C2H5 adsorbed on Ir(111) precovered with 2.9 CH2CHCH2 per nm², 1.03 nm² cell | RPBE//rev-vdW-DF2 (remark: the same calculation in rev-vdW-DF2 missed its lab check on clean surfaces) | formation energy (against CH4(g) and H2(g)) 2.25 eV | change in adsorption energy from the clean surface (positive if weaker) 0.67 eV
COOH(ads) on Rh(211) (1.7 CH3C5H4/nm² preadsorbed), simulation cell of 1.78 nm² in the surface plane | rev-vdW-DF2 (remark: this method missed its lab check on clean surfaces; the layer has a lower arrangement that the search missed) | formation energy (against H2O(g), CH4(g) and H2(g)) 0.82 eV
atom of carbon bound to the aluminum-terminated (100) face of RuAl already covered with 11.2 CO units per square nanometer, simulation cell of 1.07 nm² in the surface plane | r²SCAN+rVV10//rev-vdW-DF2 (remark: the same calculation in rev-vdW-DF2 missed its lab check on clean surfaces; an adsorbed state may be short-lived) | formation energy (against CH4(g) and H2(g)) 3.39 eV | change in adsorption energy from the clean surface (positive if weaker) 0.51 eV
dmap adsorbed on Al-terminated NiAl(100), dmap: 1-dimethylamino-2-propoxide | rev-vdW-DF2 (remark: this method missed its lab check) | formation energy (against CH4(g), H2O(g), NH3(g) and H2(g)) 1.82 eV